Simulation summary

HfSnGeS4 in Pnma, carriers: electrons by HSE06 with spin-orbit coupling where it matters, at 300 K → density-of-states mass of the electrons in HSE06 3.16 mₑ
CuGaSiP2S in P31 by HSE06 with spin-orbit coupling where it matters, at 300 K → density-of-states mass of the electrons in HSE06 1.35 mₑ